DFT results

Formula, Space group, System, lab value, Method, Calculated bandgap energy [eV]
YSc2In2N5, #44, -1% isotropic strain within the (001) plane, -, LDA, 0.83
gallia, #164, -, Ga2O3 (C2/m): band gap = 4.9 eV (bulk), PBE, 2.44
ZrPtS4, #164, -, -, PBEsol, 0.31
zirconium(IV) selenide, -, "2D form, lattice fixed to that of PtSe2", -, RPBE, 0.40